DFT results

[DFT-r2SCAN] hexagonal Ac1 As1 Pd1 (P63/mmc, hexagonal): heat of formation = -1.37 eV per atom
[DFT (LDA)] InAlTeO6 (P312): heat of formation = -2.08 eV per atom
[a learned potential, on a structure that the potential relaxed and DFT didn't] NaNi2MnO6 (Cm): MLIP-relaxed volume (no DFT relaxation) = 11.27 Å³/atom, ΔE_f with both energy and relaxation from an ML potential instead of DFT = -1.361 eV per atom, energy relative to competing phases from a machine-learning potential, on a geometry optimized with the potential but not with DFT = 61 meV per atom
[r²SCAN+D4] alpha-TiNI (Pmmn, orthorhombic): net spin moment = 0.00 μB/atom
[PBE hop and exchange barriers with kinetic Monte Carlo] Pd/Rh(100) (T = 650 K, F = 30 ML/s): fraction of atoms exchanged into the seed layer = 0.1 %
[r²SCAN+rVV10] tetragonal B1 K1 N2 Na2 (I4/mmm, tetragonal), (110) slab: E_surf = 0.81 J/m^2
[DFT-PBEsol] La2Co2AlGe (P4mm): D_calc = 6.79 g/cm3, total DOS at the Fermi energy = 0.67 per eV per atom
[DFT-r2SCAN] TlVO2(SeO3) (Pna21): D_calc = 5.61 g/cm3, E_hull (compound itself excluded from the hull) = -17 meV per atom, atomisation energy per atom = 4.55 eV per atom; vs experiment: density 5.616 g/cm³ (single crystal, calculated from X-ray cell, X-ray diffraction)
[DFT-r2SCAN] tetragonal La1 Ni1 Si1 (I41md, tetragonal): net spin moment = 0.00 μB/atom
[r²SCAN+rVV10] BaSrSb (I4/mmm), (001) surface: E_surf = 0.44 J/m^2
[DFT-PBEsol] 10-µm-thick zinc-blende BP drift layer with a doping concentration of 3.5×10¹⁵ cm⁻³: energy relative to the phase-separated binaries = 0.0 meV per atom
[RPBE harmonic vibrations] Pt3In/Re/Pd(111) slab strained by +0.5% and held at 150 °C: stretching frequency ν(M–CO) at the on-top site = 451 cm^-1, C–O stretching frequency of atop CO = 2044 cm^-1
[RPBE against the same mixture] LaCuC (P42/mmc), compare: mixture: ΔE_RPBE vs. competing-phase mixture = 165 meV per atom
[DFT-r2SCAN] monoclinic Nb1 P2 (C2/m, monoclinic): D_calc = 5.33 g/cm3, E_hull (compound itself excluded from the hull) = -26 meV per atom, atomisation energy per atom = 5.17 eV per atom, total DOS at the Fermi energy = 0.04 per eV per atom; vs experiment: density 5.392 g/cm³ (X-ray)
[DFT-r2SCAN] tetragonal Ba1 Bi1 F1 Mg3 Sn1 (P4/nmm, tetragonal): D_calc = 5.00 g/cm3, E_hull (compound itself excluded from the hull) = 4 meV per atom, atomisation energy per atom = 3.25 eV per atom
[r²SCAN+rVV10] antifluorite Ca2Si, (111) slab: E_surf = 0.63 J/m^2
[DFT-HSE06] anti-CdCl2-type Cs2O: computed band gap E_g = 2.27 eV; vs experiment: band gap 2.0 eV (n-type)
[DFT-r2SCAN] CN/Si2/Br channel (2% tensile strain, 2.5E13 electrons/cm²): V_G = -1.32 V, capacitance equivalent thickness = 1.71 nm
[r²SCAN+rVV10] trigonal Ba1 Cl6 Zn2 (P-31m, trigonal): D_calc = 3.41 g/cm3, E_hull (compound itself excluded from the hull) = 65 meV per atom, atomisation energy per atom = 3.39 eV per atom
[r²SCAN+rVV10] tetragonal Au1 Na5 O2 Se1 (P4/mmm, tetragonal): atomic volume = 19.6 Å³/atom
[our DFT code (PBEsol)] InP: InP with 1 Mg, 1 P and 1 Zn added, and 2 In removed, in charge state −1, structure b64e3e: energy referenced to the starting point = -0.37 eV
[DFT-r2SCAN] PdHg2 (P4/mmm), (110) surface: E_surf = 0.74 J/m^2
[VASP (PBEsol with hybrid band edges)] Nb-doped (10^20.05 cm⁻³) MoS2 alloyed with 20% WS2 and grown at 1100 °C with an anion share of 0.9: log₁₀(p/cm⁻³) = 18.99, acceptor level E_A = 0.179 eV, log10 of the solid solubility limit in atoms/cm³ = 20.56, supersaturation Δμ = -0.502 eV
[r²SCAN+rVV10] trigonal Cl4 Na1 Y1 (P3, trigonal): computed band gap E_g = 4.87 eV
[DFT-r2SCAN] monoclinic Co2 I1 Pr2 Si2 (P21/m, monoclinic): atomic volume = 22.0 Å³/atom
[HSE06 configuration-coordinate curves (equal parabolas), with PBE+U band edges corrected to HSE06] Hg dopant in Al18Ga12In6N36: E_b (hole capture) = 0.644 eV
[VASP (PBEsol with hybrid band edges)] MoS2, doped with 10^19.8 cm⁻³ Nb, grown at 1100 °C with anion share 1: log₁₀(p/cm⁻³) = 18.65, log10 of the solid solubility limit in atoms/cm³ = 20.48, supersaturation Δμ = -0.527 eV
[DFT-r2SCAN] tetragonal As1 P1 Zr1 (P4/nmm, tetragonal): net spin moment = 0.00 μB/atom
[DFT-r2SCAN] cubic F3 Tl1 Zn1 (Pm-3m, cubic), gap: HSE06, wavelength: 589, thickness: 500: computed E_P at the smallest direct gap = 4.07 eV
[HSE06+D3] CuBe2GaTe4 (I-42m): heat of formation = -0.38 eV per atom
[DFT-r2SCAN] NiRhGe (P-62m): D_calc = 10.07 g/cm3, E_hull (compound itself excluded from the hull) = 33 meV per atom, atomisation energy per atom = 5.03 eV per atom, total DOS at the Fermi energy = 0.50 per eV per atom
[r²SCAN+rVV10] cubic O2 Pb1 (Fm-3m, cubic): heat of formation = -0.93 eV per atom; vs experiment: O2 Pb1 (P42/mnm): formation enthalpy -274.6 kJ/mol (298 K)